* monoclinic HfO$_2$ in No. 14, interstitial Co (Co$_{i}$), charge +3, spin 1, about Ci symmetry, nucleus: O with 4 Hf at 2.15 to 2.27 Å, 2.58 Å from the atom with the most spin, mean of 2 alike: HSE isotropic ¹⁷O hyperfine constant A$_{iso}$ -8.47 MHz, b(¹⁷O) in A∥ = a + 2b -3.70 MHz, local spin population from Voronoi analysis 0.037 electrons, s-orbital spin population in the atom's PAW sphere 0.002 electrons, p-projected spin magnetization within the atom's PAW sphere 0.033 electrons
* low quartz (SiO$_2$), Si-site vacancy (V$_{Si}$), charge -1, spin 1/2, about C1 symmetry, nucleus: O with 1 O at 1.44 Å and 1 Si at 1.64 Å, 2.62 Å from the atom with the most spin: r2SCAN on HSE06 geometries (remark: this charge is never the stable one; in a test radical the isotropic part was over 25% off the all-electron value) isotropic ¹⁷O hyperfine constant A$_{iso}$ -29.7 MHz, b(¹⁷O) in A∥ = a + 2b -15.7 MHz
* tetragonal rutile SnO$_2$, Al incorporated on the Sn sublattice (Al$_{Sn}$), charge 0, spin 1/2, about C2v symmetry, nucleus: O with 1 Al at 2.12 Å and 2 Sn at 2.21 Å, with the most spin: DD-PBE0 on HSE06 geometries isotropic ¹⁷O hyperfine constant A$_{iso}$ -50.8 MHz, b(¹⁷O) in A∥ = a + 2b -128 MHz, nuclear quadrupole coupling constant of ¹⁷O -12.7 MHz, local spin population from Voronoi analysis 0.874 electrons
* rutile TiO$_2$ in No. 136, Ti-site vacancy (V$_{Ti}$), charge 0, spin 1, about C1 symmetry, nucleus: O with 2 Ti at 1.79 to 1.81 Å, 2.45 Å from the atom with the most spin: HSE (remark: the state is in doubt) isotropic ¹⁷O hyperfine constant A$_{iso}$ -2.81 MHz, b(¹⁷O) in A∥ = a + 2b -2.22 MHz, nuclear quadrupole coupling constant of ¹⁷O -0.65 MHz, EFG asymmetry parameter η 0.43, local spin population from Voronoi analysis 0.023 electrons, s-orbital spin population in the atom's PAW sphere 0.001 electrons
* B1 MgO, N incorporated on the O sublattice (N$_{O}$), charge +1, spin 1, about D3d symmetry, nucleus: O with 6 Mg at 2.10 to 2.15 Å, 2.92 Å from the atom with the most spin, mean of 6 alike: DD-PBE0 on HSE06 geometries isotropic ¹⁷O hyperfine constant A$_{iso}$ -4.47 MHz, b(¹⁷O) in A∥ = a + 2b -4.49 MHz, nuclear quadrupole coupling constant of ¹⁷O -1.03 MHz, local spin population from Voronoi analysis 0.047 electrons
* wurtzite ZnO in No. 186, vacancy-Al pair (V$_{Zn}$–Al$_{Zn}$), charge +1, spin 1, about Cs symmetry, nucleus: O with 4 Zn at 1.95 to 1.98 Å, 3.03 Å from the atom with the most spin, mean of 2 alike: HSE isotropic ¹⁷O hyperfine constant A$_{iso}$ -1.80 MHz, b(¹⁷O) in A∥ = a + 2b -2.73 MHz, nuclear quadrupole coupling constant of ¹⁷O -0.57 MHz, EFG asymmetry parameter η 0.25, local spin population from Voronoi analysis 0.029 electrons, s-orbital spin population in the atom's PAW sphere 0.001 electrons
* β-Ga$_2$O$_3$ in No. 12, O-Al pair (O$_{i}$–Al$_{Ga}$), charge +1, spin 1/2, on the Ga site with 6 O at a mean 2.00 Å, about C1 symmetry, nucleus: O with 3 Ga at 1.84 to 1.94 Å, 2.61 Å from the atom with the most spin: PBEsol on HSE06 geometries isotropic ¹⁷O hyperfine constant A$_{iso}$ -6.99 MHz, b(¹⁷O) in A∥ = a + 2b -7.00 MHz, nuclear quadrupole coupling constant of ¹⁷O 5.23 MHz, local spin population from Voronoi analysis 0.042 electrons
* ZrSiO4 in I41/amd, vacancy of O, charge -1, spin 1/2, about Cs symmetry, nucleus: O with 1 Si at 1.61 Å and 2 Zr at 2.20 to 2.21 Å, 2.21 Å from the atom with the most spin, mean of 2 alike: PBEsol on HSE06 geometries isotropic ¹⁷O hyperfine constant A$_{iso}$ 4.72 MHz, b(¹⁷O) in A∥ = a + 2b -1.27 MHz, local spin population from Voronoi analysis 0.032 electrons
* tetragonal SrTiO3 in I4/mcm, Al on Ti's site, charge +1, spin 1, about C1 symmetry, nucleus: O with 1 Al at 1.87 Å, 1 Ti at 2.04 Å and 4 Sr at 2.76 to 2.81 Å, 2.58 Å from the atom with the most spin: HSE (remark: some of the distortion may be the host's own) isotropic ¹⁷O hyperfine constant A$_{iso}$ -15.0 MHz, b(¹⁷O) in A∥ = a + 2b 9.29 MHz, nuclear quadrupole coupling constant of ¹⁷O -1.78 MHz, EFG asymmetry parameter η 0.54, local spin population from Voronoi analysis 0.216 electrons, s-orbital spin population in the atom's PAW sphere 0.005 electrons
* α-Al$_2$O$_3$ in No. 167, vacancy-Si pair (V$_{Al}$–Si$_{Al}$), charge -1, spin 1/2, about C1 symmetry, nucleus: O with 4 Al at 1.86 to 2.01 Å, 2.5 Å from the atom with the most spin: PBEsol on HSE06 geometries isotropic ¹⁷O hyperfine constant A$_{iso}$ -9.94 MHz, b(¹⁷O) in A∥ = a + 2b -20.8 MHz, nuclear quadrupole coupling constant of ¹⁷O -1.13 MHz, local spin population from Voronoi analysis 0.127 electrons
* monoclinic ordered Hf$_{0.5}$Zr$_{0.5}$O$_2$ in No. 7, zirconium–oxygen divacancy (V$_{Zr}$–V$_{O}$), polar orthorhombic phase, Hf and Zr in alternate (001) planes, charge -1, spin 1/2, on the O site with 1 Hf and 2 Zr at a mean 2.11 Å, about C1 symmetry, nucleus: O with 2 Zr at 2.07 to 2.15 Å, 1 Hf at 2.19 Å and 1 O at 2.21 Å, 2.21 Å from the atom with the most spin: DD-PBE0 on HSE06 geometries (remark: this charge is never the stable one) isotropic ¹⁷O hyperfine constant A$_{iso}$ -50.9 MHz, b(¹⁷O) in A∥ = a + 2b -46.0 MHz, nuclear quadrupole coupling constant of ¹⁷O -3.97 MHz, local spin population from Voronoi analysis 0.280 electrons
* 3C-SiC in No. 216, vacancy-O pair (V$_{C}$–O$_{C}$), 3C polytype, charge +1, spin 1/2, about Cs symmetry, nucleus: O with 3 Si at 1.84 to 1.85 Å, part of the defect, 3.72 Å from the atom with the most spin: HSE isotropic ¹⁷O hyperfine constant A$_{iso}$ 4.52 MHz, b(¹⁷O) in A∥ = a + 2b 0.25 MHz, nuclear quadrupole coupling constant of ¹⁷O 6.54 MHz, EFG asymmetry parameter η 0.01, local spin population from Voronoi analysis -0.005 electrons, p-projected spin magnetization within the atom's PAW sphere -0.002 electrons
* cubic Y2O3 in Ia-3, vacancy of O, charge -1, spin 1/2, about C1 symmetry, nucleus: O with 4 Y at 2.24 to 2.30 Å, 4.32 Å from the atom with the most spin: PBEsol on HSE06 geometries isotropic ¹⁷O hyperfine constant A$_{iso}$ -6.54 MHz, b(¹⁷O) in A∥ = a + 2b -1.54 MHz, nuclear quadrupole coupling constant of ¹⁷O -0.76 MHz, local spin population from Voronoi analysis 0.032 electrons
* monoclinic InGaZnO$_4$ in No. 10, Zn-site vacancy (V$_{Zn}$), Ga and Zn ordered in rows, charge +1, spin 1/2, about C1 symmetry, nucleus: O with 1 O at 1.32 Å, 1 Ga at 2.03 Å and 1 Zn at 2.18 Å, 1.32 Å from the atom with the most spin: HSE (remark: the state is in doubt) isotropic ¹⁷O hyperfine constant A$_{iso}$ -39.8 MHz, b(¹⁷O) in A∥ = a + 2b -62.9 MHz, nuclear quadrupole coupling constant of ¹⁷O -13.6 MHz, EFG asymmetry parameter η 0.63, local spin population from Voronoi analysis 0.349 electrons, s-orbital spin population in the atom's PAW sphere 0.007 electrons
* zircon-type HfSiO$_4$, Al incorporated on the Si sublattice (Al$_{Si}$), charge +1, spin 1, about C2 symmetry, nucleus: O with 1 Al at 1.79 Å and 2 Hf at 2.19 to 2.36 Å, with the most spin, mean of 2 alike: r2SCAN on HSE06 geometries (remark: a lower, rearranged state exists; in a test radical the isotropic part was over 25% off the all-electron value) isotropic ¹⁷O hyperfine constant A$_{iso}$ -40.7 MHz, b(¹⁷O) in A∥ = a + 2b -50.7 MHz
* bixbyite In$_2$O$_3$ in No. 206, interstitial N (N$_{i}$), charge +1, spin 1, about C1 symmetry, nucleus: O with 4 In at 2.17 to 2.23 Å, 2.72 Å from the atom with the most spin: PBEsol on HSE06 geometries isotropic ¹⁷O hyperfine constant A$_{iso}$ -4.28 MHz, b(¹⁷O) in A∥ = a + 2b -2.70 MHz, local spin population from Voronoi analysis 0.042 electrons
* Si2N2O in Cmc21, vacancy of N next to a vacancy of Si, charge +1, spin 1, about C1 symmetry, nucleus: O with 2 Si at 1.62 to 1.63 Å, 2.62 Å from the atom with the most spin: DD-PBE0 on HSE06 geometries isotropic ¹⁷O hyperfine constant A$_{iso}$ -3.82 MHz, b(¹⁷O) in A∥ = a + 2b -3.55 MHz, nuclear quadrupole coupling constant of ¹⁷O -5.32 MHz, local spin population from Voronoi analysis 0.037 electrons
* m-ZrO$_2$, N incorporated on the O sublattice (N$_{O}$), charge +2, spin 1/2, on the O site with 3 Zr at a mean 2.09 Å, about C1 symmetry, nucleus: O with 4 Zr at 2.14 to 2.29 Å, 2.62 Å from the atom with the most spin: HSE isotropic ¹⁷O hyperfine constant A$_{iso}$ -3.21 MHz, b(¹⁷O) in A∥ = a + 2b -2.07 MHz, nuclear quadrupole coupling constant of ¹⁷O -0.90 MHz, EFG asymmetry parameter η 0.30, local spin population from Voronoi analysis 0.011 electrons, p-projected spin magnetization within the atom's PAW sphere 0.009 electrons